Simulation summary

C16H19NO4 (P2_1)
functional: r²SCAN+rVV10
electric field gradient V_zz at N: -10.8 ×10²¹ V/m²
η_Q(N): 0.73
size of the N NMR quadrupolar coupling C_Q: 5.34 MHz
highest ν_NQR(N): 4.98 MHz

Zn3V3C (Fd-3m)
functional: r2SCAN
electric field gradient V_zz at V: -6.67 ×10²¹ V/m²
η_Q(V): 0.00
size of the V NMR quadrupolar coupling C_Q: 8.39 MHz
highest ν_NQR(V): 1.80 MHz
electric field gradient V_zz at C: -0.35 ×10²¹ V/m²
η_Q(C): 0.00

In4Mg2Ca3 (C2/m)
functional: r2SCAN
electric field gradient V_zz at Mg: 2.20 ×10²¹ V/m²
η_Q(Mg): 0.07
size of the Mg NMR quadrupolar coupling C_Q: 10.6 MHz
highest ν_NQR(Mg): 3.17 MHz

IrRb2CsBr6 (Pmmn)
functional: r²SCAN+rVV10
electric field gradient V_zz at Cs: 3.67 ×10²¹ V/m²
η_Q(Cs): 0.41
size of the Cs NMR quadrupolar coupling C_Q: 0.305 MHz
highest ν_NQR(Cs): 0.064 MHz
electric field gradient V_zz at Rb: 2.59 ×10²¹ V/m²
η_Q(Rb): 0.53

Ba2Au4Ge3Bi (P-4m2)
functional: r2SCAN
electric field gradient V_zz at Ba: 2.89 ×10²¹ V/m²
η_Q(Ba): 0.43
size of the Ba NMR quadrupolar coupling C_Q: 16.5 MHz
highest ν_NQR(Ba): 8.49 MHz
electric field gradient V_zz at Bi: -35.9 ×10²¹ V/m²
η_Q(Bi): 0.00

ThCuTlTe3 (Cmcm)
functional: r²SCAN+rVV10
electric field gradient V_zz at Tl: -4.68 ×10²¹ V/m²
η_Q(Tl): 0.62
electric field gradient V_zz at Cu: -0.28 ×10²¹ V/m²
η_Q(Cu): 0.80
size of the Cu NMR quadrupolar coupling C_Q: 1.50 MHz
highest ν_NQR(Cu): 0.827 MHz

BiSn2InAu4 (I4/mmm)
functional: r2SCAN
electric field gradient V_zz at Bi: 12.2 ×10²¹ V/m²
η_Q(Bi): 0.00
size of the Bi NMR quadrupolar coupling C_Q: 125 MHz
highest ν_NQR(Bi): 20.8 MHz

ScYN2 (R-3m)
functional: r2SCAN
electric field gradient V_zz at Y: -2.04 ×10²¹ V/m²
η_Q(Y): 0.00
electric field gradient V_zz at Sc: 0.60 ×10²¹ V/m²
η_Q(Sc): 0.00
size of the Sc NMR quadrupolar coupling C_Q: 3.21 MHz
highest ν_NQR(Sc): 0.688 MHz

Lu2CuPo2O14S2 (P-1)
functional: r²SCAN+U
electric field gradient V_zz at Lu: -15.5 ×10²¹ V/m²
η_Q(Lu): 0.92
size of the Lu NMR quadrupolar coupling C_Q: 1306 MHz
highest ν_NQR(Lu): 254 MHz
electric field gradient V_zz at Cu: -14.5 ×10²¹ V/m²
η_Q(Cu): 0.09

Al3CuNb3Si2 (P-62m)
functional: r2SCAN
electric field gradient V_zz at Si: -1.56 ×10²¹ V/m²
η_Q(Si): 0.00

AuCuY2 (Amm2)
functional: r2SCAN
electric field gradient V_zz at Cu: 3.10 ×10²¹ V/m²
η_Q(Cu): 0.88
size of the Cu NMR quadrupolar coupling C_Q: 16.5 MHz
highest ν_NQR(Cu): 9.25 MHz

ordered Sc2SbTe0.5Se0.5 (P2/m)
functional: r2SCAN
electric field gradient V_zz at Te: -2.25 ×10²¹ V/m²
η_Q(Te): 0.95
electric field gradient V_zz at Se: 1.36 ×10²¹ V/m²
η_Q(Se): 0.89

ZnCuZr4 (I422)
functional: r2SCAN
electric field gradient V_zz at Zr: 8.07 ×10²¹ V/m²
η_Q(Zr): 1
size of the Zr NMR quadrupolar coupling C_Q: 34.3 MHz
highest ν_NQR(Zr): 9.09 MHz
electric field gradient V_zz at Cu: 3.21 ×10²¹ V/m²
η_Q(Cu): 0.00

BeRbCl3 (Cmc2_1)
functional: r²SCAN+rVV10
electric field gradient V_zz at Rb: 2.77 ×10²¹ V/m²
η_Q(Rb): 0.14
size of the Rb NMR quadrupolar coupling C_Q: 8.93 MHz
highest ν_NQR(Rb): 4.48 MHz
electric field gradient V_zz at Be: -0.30 ×10²¹ V/m²
η_Q(Be): 0.55

CaY2Te4 (Cmcm)
functional: r²SCAN+rVV10
electric field gradient V_zz at Ca: 2.44 ×10²¹ V/m²
η_Q(Ca): 0.40
size of the Ca NMR quadrupolar coupling C_Q: 2.41 MHz
highest ν_NQR(Ca): 0.508 MHz
electric field gradient V_zz at Y: -2.63 ×10²¹ V/m²
η_Q(Y): 0.12

GaPd3Mg4 (P4/mmm)
functional: r2SCAN
electric field gradient V_zz at Ga: -0.73 ×10²¹ V/m²
η_Q(Ga): 0.00
size of the Ga NMR quadrupolar coupling C_Q: 3.02 MHz
highest ν_NQR(Ga): 1.51 MHz

SnZnTi4C2 (P-6m2)
functional: r2SCAN
electric field gradient V_zz at C: 0.17 ×10²¹ V/m²
η_Q(C): 0.00

ZnIrY (Cmcm)
functional: r2SCAN
electric field gradient V_zz at Y: 6.87 ×10²¹ V/m²
η_Q(Y): 0.26
electric field gradient V_zz at Zn: 9.24 ×10²¹ V/m²
η_Q(Zn): 0.22
size of the Zn NMR quadrupolar coupling C_Q: 27.3 MHz
highest ν_NQR(Zn): 8.10 MHz

ThBa2F8 (I4/mmm)
functional: r2SCAN
electric field gradient V_zz at Ba: 4.87 ×10²¹ V/m²
η_Q(Ba): 0.00
size of the Ba NMR quadrupolar coupling C_Q: 27.8 MHz
highest ν_NQR(Ba): 13.9 MHz
electric field gradient V_zz at Th: -11.9 ×10²¹ V/m²
η_Q(Th): 0.00

Pt3NiGe4 (Pm)
functional: r2SCAN
electric field gradient V_zz at Ni: -2.29 ×10²¹ V/m²
η_Q(Ni): 0.09
size of the Ni NMR quadrupolar coupling C_Q: 8.97 MHz
highest ν_NQR(Ni): 4.49 MHz

La2TiIr4Ge3 (P-4m2)
functional: r2SCAN
electric field gradient V_zz at La: 5.00 ×10²¹ V/m²
η_Q(La): 0.93
size of the La NMR quadrupolar coupling C_Q: 24.9 MHz
highest ν_NQR(La): 4.84 MHz
electric field gradient V_zz at Ti: 1.60 ×10²¹ V/m²
η_Q(Ti): 0.00

calcite-type strontium carbonate (R-3c)
functional: r2SCAN
electric field gradient V_zz at O: 12.1 ×10²¹ V/m²
η_Q(O): 0.98
size of the O NMR quadrupolar coupling C_Q: 7.51 MHz
highest ν_NQR(O): 1.99 MHz

Ac2O4 (C2/m)
functional: r2SCAN
electric field gradient V_zz at Ac: 12.9 ×10²¹ V/m²
η_Q(Ac): 0.26

ZnSr2Te3 (Pnma)
functional: r²SCAN+rVV10
electric field gradient V_zz at Zn: -1.48 ×10²¹ V/m²
η_Q(Zn): 0.43
size of the Zn NMR quadrupolar coupling C_Q: 4.36 MHz
highest ν_NQR(Zn): 1.26 MHz